Calculated properties

the reaction SiHCH3* → SiCH3* + H* on Si-terminated Mo5Si3(110); harmonic transition-state theory on optB88-vdW//rev-vdW-DF2 (remark: the same calculation in rev-vdW-DF2 missed its lab check on barriers); lg(k_fwd/s⁻¹) at 200 °C 9.7; lg(k_fwd/s⁻¹) at 300 °C 10.2; lg(k_fwd/s⁻¹) at 400 °C 10.6; log10 of the reverse rate constant in s⁻¹ at 300 °C, per site at unit coverages 7.0
elementary step Ir(CH2CHCH2)(CO)3* + O* → Ir(CH2CHCH2)(CO)2* + CO2* on Ir(100); harmonic transition-state theory on optB88-vdW//rev-vdW-DF2 (remark: the same calculation in rev-vdW-DF2 missed its lab check on barriers; only an estimate, as no saddle converged); lg(kf/s⁻¹) at 200 °C, site-normalised, unit coverages 0.0; lg(kf/s⁻¹) at 300 °C, site-normalised, unit coverages 2.4; lg(kf/s⁻¹) at 400 °C, site-normalised, unit coverages 4.0; log10 of the reverse rate constant in s⁻¹ at 300 °C, per site at unit coverages 7.1
the reaction Mo(N(CH3)2)4* → Mo(N(CH3)2)3* + N(CH3)2* on Mo(321) precovered with 5.4 Si per nm², 1.67 nm² cell; harmonic transition-state theory on rev-vdW-DF2 (remark: this method missed its lab check on clean surfaces' barriers; the barrier may be too high, as the path starts above the reactants' lowest state; only an estimate, as no saddle converged; may be too fast, as any rise to the separated fragments isn't counted); lg(k_fwd/s⁻¹) at 200 °C 5.4; lg(k_fwd/s⁻¹) at 300 °C 6.8; lg(k_fwd/s⁻¹) at 400 °C 7.8; reactive sticking coefficient at 300 °C (log10) -1.1
the reaction CH3Cl* → CH3* + Cl* on Hf/N-terminated HfN(100); harmonic transition-state theory on optB88-vdW//rev-vdW-DF2 (remark: the same calculation in rev-vdW-DF2 missed its lab check on barriers); lg(k_fwd/s⁻¹) at 200 °C 12.6; lg(k_fwd/s⁻¹) at 300 °C 12.7; lg(k_fwd/s⁻¹) at 400 °C 12.7; log10 of the reverse rate constant in s⁻¹ at 300 °C, per site at unit coverages -14.1; reactive sticking coefficient at 300 °C (log10) 0.0
surface decomposition Mo(PF3)* → Mo* + PF3* on β-phase Mo2N(001) terminated by both Mo and N; harmonic transition-state theory on RPBE//rev-vdW-DF2 (remark: further bonds break past the saddle); lg(k_fwd/s⁻¹) at 200 °C 8.3; lg(k_fwd/s⁻¹) at 300 °C 8.9; lg(k_fwd/s⁻¹) at 400 °C 9.4; log10 of the reverse rate constant in s⁻¹ at 300 °C, per site at unit coverages 11.2
surface reaction CH3NCH* → CH3N* + CH* over Al-terminated D0_23-ZrAl3(110); harmonic transition-state theory on optB88-vdW//rev-vdW-DF2 (remark: the same calculation in rev-vdW-DF2 missed its lab check on barriers); lg(k_fwd/s⁻¹) at 200 °C 4.2; lg(k_fwd/s⁻¹) at 300 °C 5.7; lg(k_fwd/s⁻¹) at 400 °C 6.7; log10 of the reverse rate constant in s⁻¹ at 300 °C, per site at unit coverages -1.7
the reaction RuOF4* → RuOF3* + F* on Ru(0001) precovered with 15.7 Zn per nm², 1.02 nm² cell; harmonic transition-state theory on RPBE//rev-vdW-DF2 (remark: an adsorbed state may be short-lived; the barrier may be far too high, as the path may not begin at the reactant's lowest pose; may be too fast, as any rise to the separated fragments isn't counted); lg(k_fwd/s⁻¹) at 200 °C 2.4; lg(k_fwd/s⁻¹) at 300 °C 4.1; lg(k_fwd/s⁻¹) at 400 °C 5.3
the reaction Al(CH3CH(CH2)CH3)Cl* → Al(CH3CH(CH2)CH3)* + Cl* on Al-terminated Ni2Al3(10-11); harmonic transition-state theory on optB88-vdW//rev-vdW-DF2 (remark: the same calculation in rev-vdW-DF2 missed its lab check on barriers); lg(k_fwd/s⁻¹) at 200 °C 12.2; lg(k_fwd/s⁻¹) at 300 °C 12.3; lg(k_fwd/s⁻¹) at 400 °C 12.3; log10 of the reverse rate constant in s⁻¹ at 300 °C, per site at unit coverages 8.3
decomposition of surface-bound CHOH to surface-bound COH and hydrogen adatom on Rh(100); harmonic transition-state theory on optB88-vdW//rev-vdW-DF2 (remark: the same calculation in rev-vdW-DF2 missed its lab check on barriers); lg(k_fwd/s⁻¹) at 200 °C 10.7; lg(k_fwd/s⁻¹) at 300 °C 11.1; lg(k_fwd/s⁻¹) at 400 °C 11.4; log10 of the reverse rate constant in s⁻¹ at 300 °C, per site at unit coverages 3.8
Cl loss from adsorbed NiCl2 to give NiCl* and Cl* on the Al/Ni termination of NiAl(110) in the presence of preadsorbed Ni (22.4 atoms nm⁻²), simulation cell of 0.94 nm² in the surface plane; harmonic transition-state theory on r2SCAN+rVV10//rev-vdW-DF2 (remark: the same calculation in rev-vdW-DF2 missed its lab check on clean surfaces' barriers; the surface itself rearranges; may include the slab's own magnetism; the layer rearranges into a higher form than its reference, and a lower one may exist; an adsorbed state may be short-lived; the saddle has no imaginary mode on a rigid slab; the program warned about an electronic state; the saddle is mainly another motion than the bond's breaking); lg(k_fwd/s⁻¹) at 200 °C 12.3; lg(k_fwd/s⁻¹) at 300 °C 12.3; lg(k_fwd/s⁻¹) at 400 °C 12.3
reaction Al(N(CH3)2)2(iPr-amd)* → Al(N(CH3)2)2* + iPr-amd* on Al/Cu-terminated θ-CuAl2(101), iPr-amd: N,N'-diisopropylacetamidinate; harmonic transition-state theory on r2SCAN+rVV10//rev-vdW-DF2 (remark: the same calculation in rev-vdW-DF2 missed its lab check on barriers; the surface itself rearranges; DFT didn't follow the whole path); lg(k_fwd/s⁻¹) at 200 °C -4.3; lg(k_fwd/s⁻¹) at 300 °C -1.4; lg(k_fwd/s⁻¹) at 400 °C 0.6; log10 of the reverse rate constant in s⁻¹ at 300 °C, per site at unit coverages -2.8; reactive sticking coefficient at 300 °C (log10) -4.6
Si2Cl6(ads) → SiCl2SiCl3(ads) + Cl(ads) on TaSi2(10-12) (Si termination, F precoverage 15.7 nm⁻²), simulation cell of 1.53 nm² in the surface plane; harmonic transition-state theory on RPBE//rev-vdW-DF2 (remark: the surface itself rearranges; the layer rearranges into a lower form than its reference; the layer has a lower arrangement that the search missed; the barrier may be far too high, as the path may not begin at the reactant's lowest pose; counts from the reactant's rearranged layer; the top may be too high, as its layer is in a higher form than the reactant's; the search may have missed a lower arrangement of the layer; may include a further rebuilding of the surface; no saddle was found on the path; may be too fast, as any rise to the separated fragments isn't counted; the reactant is unbound in this method, so this means little); lg(k_fwd/s⁻¹) at 200 °C -15.0; lg(k_fwd/s⁻¹) at 300 °C -9.9; lg(k_fwd/s⁻¹) at 400 °C -6.4
reaction Ti(N(CH3)2)2Cl2* + H* → Ti(N(CH3)2)2Cl* + HCl* on Si/Ti-terminated Ti5Si3(0001); harmonic transition-state theory on rev-vdW-DF2 (remark: this method missed its lab check on barriers; the program warned about an electronic state; the path's real top is probably higher; probably too high; only an estimate, as no saddle converged); lg(kf/s⁻¹) at 200 °C, site-normalised, unit coverages -14.5; lg(kf/s⁻¹) at 300 °C, site-normalised, unit coverages -9.1; lg(kf/s⁻¹) at 400 °C, site-normalised, unit coverages -5.3; log10 of the reverse rate constant in s⁻¹ at 300 °C, per site at unit coverages 9.0
reaction SiHCl3* → SiCl3* + H* on Ni-terminated δ-Ni2Si(100) (axes b < a < c) precovered with 5.7 CO per nm², simulation cell of 1.05 nm² in the surface plane; harmonic transition-state theory on rev-vdW-DF2 (remark: this method missed its lab check on clean surfaces' barriers; the layer rearranges into a higher form than its reference, and a lower one may exist; it may split as it lands; may be too fast, as any rise to the separated fragments isn't counted); lg(k_fwd/s⁻¹) at 200 °C 12.1; lg(k_fwd/s⁻¹) at 300 °C 12.4; lg(k_fwd/s⁻¹) at 400 °C 12.5
the reaction SiCl3CH3* → SiCl2CH3* + Cl* on Co(0001); harmonic transition-state theory on r2SCAN+rVV10//rev-vdW-DF2 (remark: the same calculation in rev-vdW-DF2 missed its lab check on barriers; further bonds break past the saddle); lg(k_fwd/s⁻¹) at 200 °C 5.1; lg(k_fwd/s⁻¹) at 300 °C 6.3; lg(k_fwd/s⁻¹) at 400 °C 7.2; log10 of the reverse rate constant in s⁻¹ at 300 °C, per site at unit coverages -8.5; reactive sticking coefficient at 300 °C (log10) -4.8
HCHO(a) → CH2(a) + O(a) on RuAl(110)-Al/Ru; harmonic transition-state theory on r2SCAN+rVV10//rev-vdW-DF2 (remark: the same calculation in rev-vdW-DF2 missed its lab check on barriers; the slab's lower magnetic state isn't used); lg(k_fwd/s⁻¹) at 200 °C 5.6; lg(k_fwd/s⁻¹) at 300 °C 6.9; lg(k_fwd/s⁻¹) at 400 °C 7.9; log10 of the reverse rate constant in s⁻¹ at 300 °C, per site at unit coverages -1.2; reactive sticking coefficient at 300 °C (log10) 0.0
bond cleavage in adsorbed MoOI3 yielding MoI3* + O* on the Mo/Si termination of tetragonal MoSi2(110); harmonic transition-state theory on r2SCAN+rVV10//rev-vdW-DF2 (remark: the same calculation in rev-vdW-DF2 missed its lab check on barriers; the barrier may be far too high, as the top wasn't joined to the reactant; no saddle, as the path falls straight to the products); lg(k_fwd/s⁻¹) at 200 °C 7.1; lg(k_fwd/s⁻¹) at 300 °C 8.0; lg(k_fwd/s⁻¹) at 400 °C 8.7; log10 of the reverse rate constant in s⁻¹ at 300 °C, per site at unit coverages 9.6
RuO4* dissociating into RuO3* and O* on Ru/Si-terminated RuSi (CsCl type) (110) precovered with 16.5 Ru per square nanometre, simulation cell of 0.97 nm² in the surface plane; harmonic transition-state theory on optB88-vdW//rev-vdW-DF2 (remark: the same calculation in rev-vdW-DF2 missed its lab check on clean surfaces' barriers; the surface itself rearranges; it may split as it lands; the program warned about an electronic state; may be too fast, as any rise to the separated fragments isn't counted); lg(k_fwd/s⁻¹) at 200 °C 11.0; lg(k_fwd/s⁻¹) at 300 °C 11.3; lg(k_fwd/s⁻¹) at 400 °C 11.6
bond scission in Ti(CH3)2* giving Ti(CH3)* and CH3* on C49-TiSi2(021) terminated by Si atoms (lattice constants a < c < b); harmonic transition-state theory on RPBE//rev-vdW-DF2 (remark: a bond is so stretched that an adsorbate may be little more than its pieces); lg(k_fwd/s⁻¹) at 200 °C 12.8; lg(k_fwd/s⁻¹) at 300 °C 12.7; lg(k_fwd/s⁻¹) at 400 °C 12.7
reaction Si2Cl6* → 2 SiCl3* on Si-terminated CoSi2(111) precovered with 2.7 (EtCp) per nm², simulation cell of 1.49 nm² in the surface plane; harmonic transition-state theory on rev-vdW-DF2 (remark: this method missed its lab check on clean surfaces' barriers; only an estimate, as no saddle converged; may be too fast, as any rise to the separated fragments isn't counted); lg(k_fwd/s⁻¹) at 200 °C -13.8; lg(k_fwd/s⁻¹) at 300 °C -8.9; lg(k_fwd/s⁻¹) at 400 °C -5.4; log10 of the reactive sticking coefficient at 300 °C, neglecting site blocking by the layer -22.5